Computed values

* Li21Nb3Rh2Te4 (P4/nmm), wavelength: 633, thickness: 10: r2SCAN yellowness b* 8, chroma C* 17, share of sunlight that a flat surface absorbs 46 %, transmittance of daylight through a film 10 nm thick 66 %, width of the hyperbolic range of photon energy 0.00 eV, contrast of the reflectance between polarisations at 633 nm 6 points
* LiIO2F2 (Imma): r2SCAN+rVV10 density 4.43 g/cm³, energy above competing phases 34 meV/atom, cohesive energy 3.29 eV/atom
* LaAu3Sn4 (P4/mmm): the learned potential PET-MAD, at its own relaxed structure and not DFT's volume in a learned potential, at its own relaxed structure 24.69 Å³ per atom, formation energy in a learned potential, at its own relaxed structures -0.347 eV per atom, energy above rivals in a learned potential, at its own relaxed structures 84 meV per atom
* WNiB2 (Pnma), (001)-oriented surface, non-spin-polarized: r2SCAN work function 5.05 eV
* KZnHF2 (P4/mmm): r2SCAN+rVV10 net moment 0.00 μB/atom
* CaAl2TaN4 (P-3m1): r2SCAN+rVV10, from the optical spectrum plasma energy of the free electrons 3.76 eV
* NiTa2Se3S2 (Cmcm): r2SCAN+rVV10 energy of formation -0.93 eV/atom
* LiHg2In2 (Immm): r2SCAN net moment 0.00 μB/atom
* ZrBrCl (Pm): Boltzmann equation in r2SCAN+rVV10 mean lattice thermal conductivity at 300 K by the Boltzmann equation in r2SCAN 13.81 W/(m K)
* TlRe3Se4Cl2 (P-1): G0W0 from r2SCAN (with r2SCAN's spin-orbit coupling added) computed least direct gap by G0W0 with spin-orbit coupling 2.35 eV, computed excess of the least direct gap over the band gap by G0W0 with spin-orbit coupling 0.08 eV
* Sn2OF2 (C2/m), gap: G0W0, wavelength: 589, thickness: 500: r2SCAN computed Kane energy of the transition across the least direct gap 2.26 eV
* ZrSiAs (P4/nmm): r2SCAN computed band gap 0.00 eV